* Hf3Mo2WN6 (R32): PET-MAD-S 1.6 (machine-learned potential) (remark: doubtful: the cell and its end members may not have kept one structure) HfWN2–HfMoN2 mixing energy (P-6m2 endmembers as reference) -7.660 meV per atom
* SnPbGe2 (Pmc2_1): DFT (r2SCAN) calculated band gap 0.00 eV
* AuInS2 (Pmn2_1): DFT-PBEsol average volume per atom 24.5 Å^3/atom
* NbPd2 (Immm), (100)-plane biaxial strain: -3%, cell clamped out of plane: LAK mean density of states in a window of roughly ±0.2 eV centred on EF 0.537 states/eV per atom, average Fermi velocity 5.886 10⁵ m/s
* Mg3Zn2Se5 (C2/m): r²SCANh calculated band gap 1.44 eV
* Hg2Mg4S3Se3 (P3m1): SevenNet-0 (machine-learned potential) formation energy -0.91 eV atom⁻¹
* HfCoNiSi3 (R3m), +1% biaxial strain in the (0001) plane: DFT (LDA) mean density of states in a window of roughly ±0.2 eV centred on EF 0.371 states/eV per atom, E_strain 2.227 meV per atom, average in-plane normal stress (+ tensile, − compressive) 2.668 GPa
* LaPtC2 (Amm2): DFT-PBEsol Poisson's ratio (Voigt–Reuss–Hill average) 0.279, longitudinal wave speed cL in a polycrystal 5.089 km s⁻¹, S-wave velocity of the polycrystalline material 2.816 km s⁻¹, Debye characteristic temperature from elastic data 377.5 K